{"compound": "4H-SiC", "system": "silicon monovacancy (V_Si), 4H structure, h site of the Si sublattice, defect charge +2, scattering by free carriers omitted, mean over directions", "method": "PBEsol (partly with r2SCAN force constants) + T-matrix and Boltzmann transport", "remark": "the same calculation in r2SCAN missed its lab check on dopants that give free carriers; the defect's scattering is probably a little low; the change in the bonds probably reaches beyond the atoms calculated; from a small supercell, whose images affect the defect strongly; a lower structure may have been missed; this charge state may not be the stable one; sensitive to a small gap between the defect's levels", "defect density required to reduce the lattice thermal conductivity by 10% at 300 K [cm^-3]": 2.2e+18, "defect density required to reduce the lattice thermal conductivity by 50% at 300 K [cm^-3]": 2.9e+19}
{"compound": "diamond cubic Si", "space_group": "Fd-3m", "system": "Nb on Si's site, charge +1, Nb relaxed off the site, no free-carrier scattering", "method": "r2SCAN + T-matrix and Boltzmann transport", "remark": "this method missed its lab check on dopants that give free carriers", "defect density required to reduce the lattice thermal conductivity by 10% at 300 K [cm^-3]": 2.9e+18, "defect density required to reduce the lattice thermal conductivity by 50% at 300 K [cm^-3]": 5.2e+19}
{"compound": "GaAs", "system": "magnesium on the gallium site (MgGa), -1 charge state, excluding phonon scattering by free carriers", "method": "PBEsol (partly with r2SCAN force constants) + T-matrix and Boltzmann transport", "remark": "the same calculation in r2SCAN missed its lab check on dopants that give free carriers; the defect's scattering is probably a little low", "defect density required to reduce the lattice thermal conductivity by 10% at 300 K [cm^-3]": 2.2e+19, "defect density required to reduce the lattice thermal conductivity by 50% at 300 K [cm^-3]": 3.9e+20}
{"compound": "BN", "space_group": "F-43m", "system": "Be on B's site, charge -1, no free-carrier scattering", "method": "HSE06 (partly with r2SCAN force constants) + T-matrix and Boltzmann transport", "remark": "the same calculation in r2SCAN missed its lab check on dopants that give free carriers; the defect's scattering is probably a little low", "defect density required to reduce the lattice thermal conductivity by 10% at 300 K [cm^-3]": 6.6e+19}